Relaxed structures from a DFT study of Mn on Mo's site beside an adatom of H in free-standing monolayer 2H-MoSe2

They can include metastable forms and reference structures, such as a clean host or a free molecule. Learned potentials proposed many of the starting structures, and made any amorphous part.

A slab (HMnMo35Se72, net moment 6 μB), relaxed in HSE06:
109
Lattice="19.6876 0 0 -9.8438 17.05 0 0 0 19" pbc="T T F"
Se -0.003 2.032 7.149
Se -8.084 16.03 7.148
Se 3.337 1.926 7.171
Se 6.599 1.899 7.216
Se 9.86 1.894 7.241
Se 8.22 4.745 7.232
Se -1.657 4.802 7.198
Se 1.663 4.794 7.194
Se 4.945 4.764 7.215
Se -3.291 7.586 7.241
Se -0.001 7.599 7.229
Se 3.286 7.6 7.225
Se 6.57 7.591 7.241
Se 13.122 7.576 7.245
Se -4.919 10.407 7.241
Se -1.641 10.419 7.235
Se 1.636 10.425 7.243
Se -6.514 13.214 7.199
Se -3.263 13.249 7.229
Se 0.002 13.254 7.243
Se -4.861 16.092 7.195
Se -1.619 16.095 7.225
Se 16.41 1.843 7.317
Se 13.128 1.879 7.27
Se 11.491 4.733 7.25
Se 14.763 4.723 7.255
Se 9.845 7.585 7.25
Se 4.91 10.416 7.259
Se 8.191 10.429 7.271
Se 11.472 10.423 7.255
Se 6.513 13.241 7.283
Se 3.268 13.253 7.281
Se 9.801 13.289 7.317
Se 1.631 16.093 7.259
Se 4.879 16.069 7.282
Se 8.248 16.128 7.591
Mn 0.436 0.25 8.707
Mo 3.37 0.037 8.821
Mo 1.718 2.899 8.821
Mo 9.834 -0.001 8.895
Mo 8.217 2.848 8.879
Mo 11.485 2.839 8.904
Mo 14.754 2.844 8.921
Mo 4.949 2.857 8.85
Mo -1.64 2.962 8.867
Mo -3.28 5.696 8.893
Mo -0.001 5.7 8.867
Mo 3.292 5.709 8.866
Mo 6.576 5.692 8.879
Mo 9.849 5.686 8.894
Mo 13.128 5.687 8.9
Mo -1.644 8.531 8.887
Mo 1.641 8.529 8.885
Mo 4.916 8.517 8.895
Mo 8.202 8.526 8.904
Mo 11.489 8.525 8.9
Mo 14.762 8.523 8.895
Mo 3.262 11.349 8.914
Mo 6.529 11.342 8.933
Mo -6.551 11.361 8.893
Mo -3.277 11.361 8.887
Mo -0.009 11.361 8.895
Mo 9.84 11.355 8.922
Mo -8.1 14.148 8.867
Mo -4.908 14.199 8.867
Mo -1.637 14.207 8.886
Mo 1.616 14.2 8.914
Mo -3.254 17.046 8.866
Mo 3.243 17.033 8.933
Mo 8.066 14.086 9.015
Mo 4.883 14.186 8.961
Mo 6.387 16.99 9.015
Se 0.012 1.905 10.434
Se -8.187 16.107 10.435
Se 3.312 1.912 10.488
Se 6.571 1.899 10.514
Se 9.835 1.898 10.544
Se 1.658 4.745 10.508
Se 4.93 4.74 10.513
Se 8.205 4.737 10.535
Se 11.484 4.74 10.548
Se -3.281 7.586 10.544
Se 0.003 7.579 10.53
Se 3.276 7.571 10.538
Se 6.561 7.568 10.544
Se 9.847 7.574 10.548
Se -4.914 10.415 10.544
Se -1.647 10.415 10.544
Se -3.278 13.262 10.53
Se -4.905 16.113 10.508
Se -1.649 16.101 10.539
Se 13.109 1.9 10.569
Se 16.434 1.932 10.552
Se 14.767 4.749 10.554
Se -1.626 4.787 10.555
Se 13.127 7.578 10.551
Se 1.618 10.403 10.552
Se 4.889 10.378 10.567
Se 8.2 10.402 10.569
Se 11.496 10.413 10.554
Se -6.512 13.248 10.554
Se -0.025 13.249 10.553
Se 3.225 13.228 10.58
Se 9.89 13.265 10.553
Se 1.589 16.094 10.567
Se 6.463 13.162 10.654
Se 8.077 16.03 10.691
Se 4.785 16.065 10.655
H 7.277 15.568 11.852

A slab (HMnMo35Se72, net moment 2 μB), relaxed in HSE06:
109
Lattice="19.6876 0 0 -9.8438 17.05 0 0 0 19" pbc="T T F"
Se 3.295 1.901 7.231
Se 6.579 1.894 7.239
Se 0.022 2.028 7.182
Se -1.649 4.767 7.249
Se 1.656 4.815 7.212
Se 4.933 4.751 7.237
Se -0.003 7.605 7.248
Se 3.288 7.603 7.248
Se -8.163 16.071 7.224
Se -4.883 16.082 7.219
Se 9.857 1.892 7.258
Se 13.135 1.885 7.283
Se 16.407 1.852 7.305
Se 8.214 4.737 7.254
Se 11.492 4.731 7.266
Se 14.768 4.725 7.271
Se -3.286 7.585 7.261
Se 6.568 7.582 7.259
Se 9.847 7.575 7.267
Se 13.127 7.572 7.267
Se -4.924 10.416 7.263
Se -1.641 10.426 7.258
Se 1.643 10.432 7.261
Se 4.92 10.422 7.269
Se 8.196 10.41 7.287
Se 11.481 10.411 7.28
Se -6.567 13.245 7.257
Se 9.809 13.232 7.308
Se -3.277 13.255 7.257
Se 0.007 13.263 7.261
Se 3.293 13.265 7.29
Se 6.567 13.254 7.312
Se -1.625 16.099 7.252
Se 1.651 16.099 7.274
Se 4.934 16.092 7.312
Se 8.291 16.123 7.523
Mn 0.285 0.237 8.776
Mo 9.846 0 8.912
Mo 8.21 2.839 8.9
Mo 11.487 2.839 8.92
Mo 14.769 2.842 8.936
Mo -1.651 2.889 8.905
Mo 1.657 2.939 8.856
Mo 4.935 2.851 8.877
Mo -3.282 5.694 8.914
Mo 0.01 5.711 8.893
Mo 3.291 5.707 8.89
Mo 6.566 5.682 8.9
Mo 9.848 5.678 8.912
Mo 13.13 5.679 8.918
Mo -4.92 8.525 8.915
Mo -1.642 8.534 8.908
Mo 1.641 8.536 8.904
Mo 4.922 8.524 8.911
Mo 8.203 8.51 8.922
Mo 11.49 8.512 8.921
Mo 6.541 11.341 8.942
Mo 9.842 11.337 8.945
Mo -6.552 11.362 8.92
Mo -3.282 11.364 8.91
Mo -0.002 11.37 8.912
Mo 3.277 11.36 8.925
Mo 11.474 14.137 8.92
Mo -4.918 14.212 8.9
Mo -1.637 14.207 8.906
Mo 1.636 14.206 8.925
Mo -6.501 17.024 8.865
Mo -3.274 17.046 8.892
Mo 3.273 17.044 8.941
Mo 8.183 14.095 9.025
Mo 4.917 14.198 8.963
Mo 6.505 17.036 9.008
Se 0.036 1.939 10.496
Se 3.278 1.897 10.496
Se 6.558 1.896 10.539
Se 4.923 4.733 10.54
Se 1.655 4.776 10.548
Se -8.229 16.136 10.478
Se 9.838 1.894 10.562
Se 13.118 1.901 10.582
Se 16.422 1.924 10.592
Se 8.202 4.73 10.553
Se 11.485 4.735 10.566
Se 14.77 4.746 10.573
Se -1.626 4.769 10.558
Se -3.277 7.586 10.564
Se 0.002 7.592 10.554
Se 3.28 7.582 10.555
Se 6.558 7.562 10.562
Se 9.847 7.564 10.569
Se 13.132 7.572 10.569
Se -4.915 10.418 10.568
Se -1.642 10.423 10.561
Se 1.63 10.417 10.566
Se 4.901 10.392 10.581
Se 8.195 10.385 10.585
Se 11.502 10.397 10.576
Se 3.257 13.245 10.587
Se 6.514 13.184 10.635
Se 9.882 13.202 10.618
Se -6.548 13.262 10.569
Se -3.282 13.263 10.553
Se -0.011 13.259 10.567
Se -4.911 16.102 10.552
Se -1.646 16.104 10.553
Se 1.618 16.099 10.577
Se 4.86 16.088 10.626
Se 8.146 16.025 10.729
H 7.261 15.546 11.818

A slab (HMnMo35Se72, charge -1, net moment 3 μB), relaxed in r2SCAN+rVV10:
109
Lattice="19.822 0 0 -9.911 17.1663 0 0 0 19" pbc="T T F"
Se 3.31 1.91 7.207
Se 6.621 1.902 7.224
Se 9.92 1.903 7.248
Se -0.002 1.989 7.184
Se -1.668 4.783 7.238
Se 1.655 4.825 7.199
Se 4.959 4.781 7.224
Se 8.264 4.77 7.242
Se -0.005 7.645 7.24
Se 6.609 7.638 7.248
Se 3.306 7.65 7.237
Se -1.649 10.491 7.246
Se -6.602 13.329 7.238
Se -3.292 13.338 7.24
Se -8.189 16.169 7.185
Se -4.904 16.186 7.198
Se -1.632 16.203 7.237
Se 13.215 1.896 7.279
Se 16.493 1.874 7.296
Se 11.566 4.764 7.258
Se 14.864 4.761 7.268
Se -3.308 7.632 7.251
Se 9.91 7.632 7.258
Se 13.213 7.628 7.258
Se -4.955 10.484 7.251
Se 1.656 10.501 7.25
Se 4.955 10.501 7.262
Se 8.25 10.495 7.279
Se 11.556 10.49 7.268
Se 0.011 13.348 7.25
Se 9.87 13.344 7.295
Se 3.32 13.36 7.285
Se 6.619 13.37 7.308
Se 1.662 16.205 7.262
Se 4.977 16.212 7.308
Se 8.397 16.291 7.558
Mn 0.369 0.213 8.734
Mo 1.658 2.934 8.843
Mo -6.54 17.133 8.843
Mo 4.961 2.863 8.864
Mo 8.258 2.857 8.893
Mo 11.555 2.859 8.918
Mo 14.855 2.864 8.939
Mo 18.113 2.898 8.904
Mo -3.3 5.735 8.912
Mo 0.005 5.734 8.888
Mo 3.302 5.737 8.882
Mo 6.604 5.722 8.893
Mo 9.909 5.72 8.908
Mo 13.212 5.724 8.916
Mo -4.953 8.584 8.912
Mo -1.654 8.588 8.904
Mo 1.65 8.59 8.899
Mo 4.952 8.584 8.907
Mo 8.255 8.576 8.918
Mo 11.564 8.578 8.916
Mo -6.594 11.44 8.913
Mo -3.3 11.438 8.904
Mo 0 11.443 8.907
Mo 3.298 11.438 8.923
Mo 6.586 11.435 8.941
Mo 9.909 11.431 8.939
Mo 11.566 14.236 8.904
Mo -4.943 14.302 8.888
Mo -1.646 14.299 8.899
Mo 1.645 14.302 8.923
Mo -3.291 17.156 8.882
Mo -0.001 17.161 8.906
Mo 3.286 17.151 8.941
Mo 16.436 0.025 9.025
Mo 8.242 14.22 9.026
Mo 4.954 14.303 8.966
Se 0.018 1.879 10.462
Se 3.292 1.9 10.488
Se 6.595 1.904 10.534
Se 1.655 4.779 10.544
Se 4.947 4.758 10.535
Se -8.275 16.241 10.461
Se -4.944 16.209 10.544
Se 9.896 1.905 10.562
Se 13.194 1.91 10.587
Se 16.51 1.959 10.615
Se -1.639 4.784 10.565
Se 8.249 4.762 10.552
Se 11.556 4.769 10.57
Se 14.865 4.786 10.576
Se -3.299 7.636 10.569
Se 0.001 7.631 10.553
Se 3.298 7.625 10.554
Se 6.598 7.616 10.562
Se 9.909 7.622 10.57
Se 13.217 7.63 10.571
Se -4.947 10.49 10.569
Se -1.652 10.49 10.563
Se 1.642 10.483 10.569
Se 4.936 10.468 10.583
Se 8.252 10.469 10.587
Se 11.578 10.478 10.576
Se -0.011 13.345 10.569
Se 3.281 13.337 10.59
Se 6.568 13.294 10.642
Se 9.952 13.316 10.616
Se -6.587 13.354 10.565
Se -3.301 13.35 10.553
Se -1.658 16.209 10.554
Se 1.623 16.205 10.582
Se 4.886 16.205 10.643
Se 8.21 16.183 10.734
H 7.327 15.673 11.816

A slab (HMnMo35Se72, charge -1, net moment 3 μB), relaxed in r2SCAN+rVV10:
109
Lattice="19.822 0 0 -9.911 17.1663 0 0 0 19" pbc="T T F"
Se 3.315 1.913 7.664
Se 6.624 1.905 7.673
Se 9.924 1.904 7.696
Se 13.222 1.894 7.734
Se 0.005 1.975 7.66
Se -1.665 4.774 7.695
Se 1.657 4.82 7.653
Se 4.962 4.783 7.673
Se 8.268 4.773 7.69
Se 11.57 4.765 7.708
Se 14.868 4.755 7.722
Se -3.309 7.629 7.7
Se -0.006 7.641 7.69
Se 3.306 7.65 7.684
Se 6.612 7.641 7.696
Se 9.912 7.636 7.707
Se 13.214 7.628 7.709
Se -4.958 10.485 7.7
Se -1.652 10.49 7.694
Se 1.654 10.499 7.697
Se 4.954 10.502 7.711
Se 8.252 10.502 7.734
Se 11.553 10.497 7.722
Se -6.609 13.336 7.695
Se -3.296 13.34 7.69
Se 0.009 13.348 7.697
Se 3.32 13.36 7.739
Se -8.199 16.183 7.661
Se -4.908 16.19 7.653
Se -1.632 16.204 7.685
Se 1.662 16.204 7.711
Se 16.503 1.862 7.764
Se 6.615 13.372 7.769
Se 9.864 13.359 7.764
Se 4.977 16.208 7.769
Se 8.39 16.287 8.038
Mn 0.355 0.206 9.22
Mo 1.669 2.935 9.304
Mo 4.967 2.867 9.317
Mo 8.263 2.859 9.341
Mo 0.006 5.732 9.341
Mo 3.305 5.739 9.331
Mo 6.608 5.725 9.341
Mo 1.65 8.589 9.347
Mo -4.943 14.305 9.341
Mo -1.647 14.299 9.347
Mo -6.534 17.143 9.305
Mo -3.289 17.158 9.331
Mo 11.559 2.86 9.368
Mo 14.86 2.862 9.397
Mo 18.122 2.898 9.37
Mo -3.299 5.733 9.365
Mo 9.913 5.722 9.356
Mo 13.215 5.724 9.367
Mo -4.953 8.584 9.361
Mo -1.655 8.587 9.352
Mo 4.952 8.584 9.354
Mo 8.257 8.579 9.368
Mo 11.565 8.581 9.367
Mo -6.595 11.442 9.365
Mo -3.301 11.438 9.352
Mo -0.003 11.442 9.354
Mo 3.294 11.435 9.372
Mo 6.581 11.433 9.395
Mo 9.909 11.437 9.397
Mo 11.569 14.244 9.37
Mo 1.64 14.3 9.372
Mo 4.948 14.3 9.427
Mo 3.282 17.148 9.395
Mo -0.001 17.162 9.354
Mo 16.43 0.012 9.5
Mo 8.227 14.221 9.5
Se 0.028 1.914 10.941
Se 3.306 1.908 10.949
Se -8.24 16.233 10.94
Se 6.603 1.907 10.984
Se 9.898 1.906 11.01
Se 13.194 1.909 11.039
Se -1.638 4.791 11.022
Se 1.662 4.787 10.998
Se 4.953 4.764 10.984
Se 8.253 4.764 11
Se 11.558 4.77 11.019
Se 14.866 4.786 11.03
Se -3.299 7.637 11.019
Se 0.001 7.632 11.002
Se 3.299 7.626 11.002
Se 6.6 7.618 11.01
Se 9.911 7.623 11.019
Se 13.218 7.631 11.021
Se -4.946 10.489 11.019
Se -1.653 10.489 11.011
Se 1.637 10.481 11.017
Se 4.931 10.463 11.033
Se 8.251 10.47 11.039
Se 11.579 10.48 11.03
Se -3.3 13.35 11.002
Se -0.015 13.343 11.017
Se 3.27 13.331 11.043
Se -6.581 13.351 11.022
Se -4.934 16.211 10.998
Se -1.657 16.209 11.002
Se 1.616 16.204 11.033
Se 16.513 1.953 11.078
Se 6.548 13.274 11.111
Se 9.949 13.322 11.079
Se 4.859 16.198 11.112
H 9.27 16.796 11.145
Se 7.988 16.055 11.347

A slab (HMnMo35Se72, charge -1, net moment 1 μB), relaxed in r2SCAN+rVV10:
109
Lattice="19.822 0 0 -9.911 17.1663 0 0 0 19" pbc="T T F"
Se 3.322 1.913 7.205
Se 6.626 1.903 7.227
Se 0.032 2.034 7.152
Se -1.655 4.841 7.192
Se 4.969 4.782 7.222
Se 8.274 4.764 7.244
Se 1.67 4.85 7.191
Se -3.313 7.643 7.246
Se 6.615 7.633 7.248
Se -0.001 7.671 7.227
Se 3.312 7.659 7.233
Se -4.965 10.49 7.248
Se -1.659 10.503 7.242
Se 1.648 10.508 7.247
Se -6.623 13.337 7.244
Se -3.308 13.346 7.243
Se -8.228 16.182 7.193
Se -4.926 16.193 7.206
Se -1.644 16.205 7.242
Se 16.557 1.822 7.339
Se 9.929 1.897 7.252
Se 13.239 1.88 7.284
Se 14.88 4.737 7.261
Se 11.579 4.75 7.261
Se 9.916 7.622 7.257
Se 13.218 7.617 7.255
Se 4.952 10.498 7.261
Se 8.249 10.485 7.282
Se 11.553 10.482 7.269
Se 3.304 13.346 7.29
Se 9.858 13.333 7.3
Se -0.002 13.352 7.252
Se 6.61 13.36 7.324
Se 1.652 16.201 7.274
Se 4.936 16.168 7.287
Se 8.379 16.282 7.59
Mn 0.341 0.271 8.719
Mo 1.672 2.954 8.834
Mo -6.569 17.138 8.848
Mo 11.572 2.844 8.921
Mo 14.88 2.85 8.936
Mo 4.968 2.868 8.865
Mo 8.268 2.853 8.897
Mo -1.603 2.995 8.876
Mo -3.293 5.734 8.9
Mo 3.314 5.748 8.877
Mo 6.613 5.717 8.893
Mo 9.92 5.711 8.909
Mo 13.231 5.71 8.913
Mo 0.006 5.766 8.873
Mo -4.958 8.587 8.907
Mo -1.654 8.599 8.896
Mo 1.65 8.6 8.894
Mo 4.955 8.583 8.905
Mo 8.261 8.566 8.918
Mo 11.569 8.566 8.915
Mo -6.603 11.441 8.913
Mo -3.312 11.443 8.903
Mo -0.011 11.447 8.907
Mo 3.289 11.429 8.926
Mo 6.581 11.421 8.944
Mo 9.907 11.42 8.943
Mo 11.537 14.239 8.91
Mo -4.96 14.308 8.891
Mo -1.659 14.301 8.903
Mo 1.632 14.293 8.93
Mo -3.304 17.159 8.886
Mo -0.011 17.16 8.913
Mo 8.244 14.197 9.043
Mo 4.928 14.284 8.979
Mo 3.288 17.138 8.951
Mo 6.462 17.054 9.041
Se -8.325 16.26 10.448
Se 0.033 1.92 10.456
Se 3.294 1.909 10.487
Se 6.597 1.906 10.537
Se 1.661 4.804 10.532
Se 4.952 4.762 10.534
Se 0.002 7.649 10.548
Se -4.966 16.215 10.546
Se 9.905 1.902 10.568
Se 13.223 1.904 10.59
Se 16.589 1.917 10.561
Se -1.625 4.83 10.571
Se 8.259 4.758 10.554
Se 11.573 4.76 10.567
Se 14.889 4.766 10.571
Se -3.301 7.639 10.557
Se 3.3 7.631 10.551
Se 6.603 7.611 10.561
Se 9.917 7.611 10.57
Se 13.225 7.618 10.569
Se -4.955 10.491 10.568
Se -1.663 10.494 10.562
Se 1.631 10.483 10.57
Se 4.931 10.458 10.586
Se 8.251 10.456 10.588
Se 11.579 10.466 10.577
Se -0.027 13.344 10.574
Se 3.259 13.316 10.601
Se 6.555 13.269 10.647
Se 9.949 13.295 10.631
Se -6.605 13.358 10.565
Se -3.318 13.353 10.554
Se -1.672 16.21 10.559
Se 1.609 16.201 10.587
Se 4.838 16.159 10.692
Se 8.184 16.135 10.779
H 7.292 15.61 11.848

A slab (HMnMo35Se72, charge -1, net moment 5 μB), relaxed in r2SCAN+rVV10:
109
Lattice="19.822 0 0 -9.911 17.1663 0 0 0 19" pbc="T T F"
Se -8.168 16.149 7.141
Se 3.336 1.921 7.181
Se 6.634 1.906 7.214
Se 9.93 1.901 7.243
Se 0.004 1.994 7.188
Se -1.662 4.85 7.178
Se 1.664 4.829 7.188
Se 4.968 4.788 7.214
Se 8.274 4.77 7.234
Se -3.315 7.645 7.243
Se 6.613 7.638 7.243
Se -0.001 7.662 7.227
Se 3.308 7.653 7.225
Se -4.96 10.487 7.244
Se -1.655 10.497 7.237
Se 1.648 10.501 7.244
Se -6.602 13.326 7.232
Se -3.297 13.34 7.233
Se 0.002 13.347 7.246
Se -4.907 16.193 7.195
Se -1.635 16.202 7.23
Se 16.545 1.833 7.337
Se 13.231 1.884 7.278
Se 14.874 4.746 7.259
Se 11.576 4.757 7.255
Se 9.914 7.63 7.253
Se 13.215 7.623 7.251
Se 4.946 10.492 7.258
Se 8.247 10.493 7.279
Se 11.552 10.489 7.264
Se 3.3 13.342 7.286
Se 6.595 13.35 7.312
Se 9.862 13.349 7.298
Se 1.648 16.2 7.266
Se 4.918 16.167 7.278
Se 8.352 16.277 7.603
Mn 0.438 0.181 8.723
Mo 3.37 0 8.831
Mo 1.7 2.929 8.827
Mo 11.568 2.85 8.915
Mo 4.972 2.868 8.853
Mo 8.27 2.859 8.886
Mo 14.868 2.857 8.933
Mo -1.635 3.027 8.873
Mo -3.294 5.739 8.899
Mo 3.306 5.745 8.869
Mo 6.613 5.722 8.884
Mo 9.917 5.717 8.902
Mo 13.226 5.718 8.91
Mo -0.002 5.751 8.871
Mo -4.959 8.588 8.905
Mo -1.654 8.596 8.894
Mo 1.652 8.593 8.891
Mo 4.949 8.578 8.901
Mo 8.258 8.573 8.914
Mo 11.567 8.574 8.911
Mo -6.597 11.439 8.908
Mo -3.305 11.44 8.898
Mo -0.009 11.442 8.903
Mo 3.287 11.425 8.923
Mo 6.572 11.42 8.942
Mo 9.908 11.43 8.937
Mo 11.576 14.244 8.896
Mo -4.947 14.303 8.88
Mo -1.652 14.3 8.895
Mo 1.631 14.292 8.925
Mo 3.277 17.14 8.946
Mo -3.288 17.159 8.873
Mo -0.01 17.161 8.904
Mo 8.213 14.193 9.033
Mo 4.922 14.284 8.974
Mo 6.438 17.063 9.025
Se 0.006 1.879 10.416
Se 3.312 1.912 10.489
Se 6.604 1.908 10.525
Se 1.659 4.781 10.523
Se 4.953 4.763 10.523
Se 8.257 4.762 10.546
Se 0.003 7.64 10.542
Se 3.296 7.622 10.548
Se -3.309 13.353 10.547
Se -8.255 16.234 10.474
Se -4.948 16.219 10.528
Se 9.902 1.905 10.559
Se 13.212 1.907 10.585
Se 16.571 1.919 10.554
Se -1.631 4.835 10.584
Se 11.567 4.765 10.562
Se 14.881 4.775 10.569
Se -3.303 7.643 10.556
Se 6.601 7.612 10.556
Se 9.914 7.617 10.565
Se 13.221 7.624 10.566
Se -4.95 10.491 10.565
Se -1.66 10.491 10.559
Se 1.63 10.477 10.567
Se 4.925 10.452 10.584
Se 8.251 10.464 10.584
Se 11.577 10.475 10.572
Se -0.026 13.341 10.569
Se 3.256 13.315 10.597
Se 9.954 13.317 10.611
Se -6.587 13.354 10.558
Se -1.667 16.209 10.551
Se 1.603 16.201 10.582
Se 6.543 13.267 10.65
Se 8.173 16.146 10.723
Se 4.825 16.163 10.684
H 7.354 15.649 11.86

A slab (HMnMo35Se72, charge -1, net moment 5 μB), relaxed in r2SCAN+rVV10:
109
Lattice="19.822 0 0 -9.911 17.1663 0 0 0 19" pbc="T T F"
Se -1.661 4.844 7.645
Se -8.174 16.157 7.626
Se 3.339 1.921 7.652
Se 6.636 1.908 7.68
Se 9.933 1.903 7.706
Se 13.238 1.886 7.745
Se 0.005 1.986 7.67
Se 14.879 4.741 7.729
Se 1.665 4.825 7.654
Se 4.972 4.788 7.677
Se 8.278 4.773 7.697
Se 11.581 4.759 7.72
Se -3.315 7.642 7.708
Se 6.618 7.641 7.704
Se 9.918 7.633 7.717
Se 13.216 7.623 7.717
Se -0.001 7.659 7.689
Se 3.309 7.653 7.685
Se -4.962 10.489 7.71
Se -1.658 10.497 7.699
Se 1.646 10.501 7.703
Se 4.949 10.496 7.719
Se 8.252 10.501 7.747
Se 11.551 10.496 7.734
Se -6.608 13.332 7.706
Se -3.301 13.343 7.699
Se -0.001 13.348 7.706
Se 3.3 13.344 7.75
Se -4.912 16.197 7.667
Se -1.637 16.204 7.692
Se 1.649 16.201 7.727
Se 16.551 1.821 7.816
Se 6.598 13.359 7.788
Se 9.856 13.365 7.785
Se 4.924 16.166 7.752
Se 8.348 16.274 8.092
Mn 0.432 0.178 9.215
Mo 3.372 0.007 9.308
Mo 1.708 2.932 9.299
Mo 4.976 2.87 9.321
Mo 8.273 2.861 9.349
Mo -1.634 3.028 9.345
Mo 3.309 5.746 9.332
Mo 6.617 5.725 9.347
Mo 0 5.75 9.336
Mo -3.286 17.162 9.339
Mo 11.572 2.851 9.379
Mo 14.875 2.852 9.405
Mo -3.291 5.738 9.366
Mo 9.921 5.719 9.366
Mo 13.229 5.718 9.376
Mo -4.957 8.589 9.37
Mo -1.654 8.596 9.356
Mo 1.652 8.593 9.35
Mo 4.951 8.579 9.361
Mo 8.261 8.577 9.377
Mo 11.569 8.577 9.377
Mo -6.597 11.441 9.377
Mo -3.305 11.442 9.361
Mo -0.011 11.442 9.363
Mo 3.285 11.424 9.383
Mo 6.571 11.421 9.407
Mo 9.91 11.436 9.41
Mo -4.948 14.305 9.35
Mo -1.654 14.301 9.357
Mo 1.628 14.292 9.385
Mo 4.917 14.282 9.445
Mo 11.579 14.253 9.378
Mo 3.275 17.141 9.41
Mo -0.01 17.162 9.365
Mo 8.204 14.2 9.526
Mo 6.438 17.056 9.511
Se 0.019 1.914 10.903
Se 3.322 1.92 10.962
Se 6.61 1.911 10.991
Se 9.905 1.906 11.022
Se 16.584 1.911 11.032
Se 1.665 4.788 10.989
Se 4.958 4.769 10.986
Se 8.26 4.765 11.009
Se 11.569 4.766 11.027
Se 14.885 4.773 11.037
Se -3.301 7.644 11.021
Se 0.005 7.642 11.004
Se 3.298 7.625 11.008
Se 6.603 7.615 11.017
Se 9.915 7.619 11.029
Se 13.223 7.625 11.032
Se 4.922 10.45 11.045
Se -4.948 10.491 11.03
Se -1.659 10.491 11.021
Se 1.628 10.476 11.026
Se 8.251 10.466 11.049
Se 11.579 10.476 11.042
Se -0.027 13.34 11.029
Se -6.582 13.352 11.032
Se -3.306 13.353 11.013
Se -8.235 16.23 10.964
Se -4.942 16.222 10.998
Se -1.664 16.21 11.014
Se 1.599 16.2 11.044
Se 13.213 1.907 11.052
Se -1.629 4.84 11.053
Se 6.523 13.248 11.131
Se 3.247 13.31 11.06
Se 9.952 13.322 11.09
H 9.174 16.828 11.114
Se 4.8 16.159 11.159
Se 7.951 16.012 11.374

A slab (HMnMo35Se72, charge -1, net moment 3 μB), relaxed in HSE06:
109
Lattice="19.6876 0 0 -9.8438 17.05 0 0 0 19" pbc="T T F"
Se 3.291 1.9 7.217
Se 6.581 1.892 7.228
Se 0.002 1.998 7.189
Se 8.212 4.741 7.247
Se -1.655 4.764 7.239
Se 1.648 4.806 7.2
Se 4.929 4.753 7.228
Se -0.004 7.599 7.244
Se 3.286 7.603 7.241
Se -1.638 10.421 7.25
Se -6.546 13.234 7.239
Se -3.265 13.246 7.244
Se -8.114 16.052 7.19
Se -4.858 16.074 7.2
Se -1.617 16.094 7.241
Se 9.855 1.893 7.253
Se 13.125 1.883 7.285
Se 16.384 1.864 7.306
Se 11.49 4.734 7.264
Se 14.764 4.73 7.274
Se -3.286 7.584 7.255
Se 6.567 7.588 7.253
Se 9.845 7.583 7.264
Se 13.125 7.577 7.264
Se -4.919 10.412 7.255
Se 1.643 10.43 7.253
Se 4.919 10.428 7.265
Se 8.194 10.424 7.285
Se 11.479 10.42 7.274
Se 0.01 13.257 7.253
Se 3.291 13.266 7.287
Se 6.56 13.268 7.305
Se 9.806 13.256 7.305
Se 1.646 16.096 7.266
Se 4.926 16.096 7.305
Se 8.308 16.163 7.538
Mn 0.37 0.214 8.75
Mo 1.652 2.936 8.842
Mo -6.475 17.012 8.842
Mo 4.934 2.848 8.861
Mo 8.206 2.84 8.89
Mo 11.478 2.841 8.916
Mo 14.753 2.847 8.937
Mo 17.998 2.9 8.901
Mo -3.277 5.701 8.911
Mo 0.008 5.703 8.886
Mo 3.283 5.704 8.879
Mo 6.563 5.686 8.89
Mo 9.845 5.684 8.906
Mo 13.124 5.687 8.915
Mo -4.919 8.526 8.91
Mo -1.643 8.533 8.901
Mo 1.64 8.535 8.897
Mo 4.919 8.526 8.904
Mo 8.2 8.519 8.916
Mo 11.488 8.522 8.915
Mo -6.545 11.361 8.91
Mo -3.275 11.361 8.901
Mo -0.001 11.366 8.904
Mo 3.272 11.359 8.919
Mo 6.536 11.354 8.938
Mo 9.843 11.352 8.936
Mo 11.509 14.136 8.901
Mo -4.901 14.205 8.885
Mo -1.632 14.202 8.896
Mo 1.63 14.204 8.919
Mo -3.263 17.041 8.879
Mo 0 17.047 8.904
Mo 3.257 17.033 8.938
Mo 16.303 0.01 9.017
Mo 8.162 14.113 9.017
Mo 4.911 14.202 8.961
Se 0.026 1.896 10.469
Se 3.275 1.89 10.473
Se 6.554 1.894 10.525
Se 4.918 4.729 10.525
Se 8.196 4.732 10.543
Se 1.649 4.761 10.538
Se 0.002 7.585 10.544
Se 3.278 7.577 10.544
Se -3.274 13.259 10.544
Se -8.189 16.124 10.468
Se -4.897 16.097 10.538
Se -1.644 16.099 10.544
Se 9.83 1.894 10.553
Se 13.105 1.897 10.577
Se 16.402 1.945 10.597
Se 11.48 4.739 10.561
Se -1.626 4.764 10.559
Se 14.766 4.755 10.568
Se -3.276 7.588 10.56
Se 6.556 7.566 10.553
Se 9.844 7.572 10.561
Se 13.129 7.579 10.563
Se -4.911 10.418 10.56
Se -1.64 10.42 10.554
Se 1.629 10.413 10.56
Se 4.899 10.395 10.574
Se 8.195 10.4 10.577
Se 11.501 10.409 10.567
Se 3.252 13.244 10.58
Se 6.51 13.197 10.635
Se 9.886 13.231 10.597
Se -6.531 13.259 10.559
Se -0.012 13.254 10.56
Se 1.608 16.095 10.574
Se 4.84 16.088 10.636
Se 8.145 16.068 10.696
H 7.296 15.578 11.811
